{"compound": "Sr₄ZnIn₃", "space_group": "#123", "method": "DFT-r2SCAN", "N(EF) [per eV per atom]": 0.56}
{"compound": "Sc₄Pd₃Pt", "space_group": "#166", "method": "DFT-r2SCAN", "average Bader charge of Sc [e]": 1.62, "average Bader charge of Pd [e]": -1.49, "average Bader charge of Pt [e]": -2.02}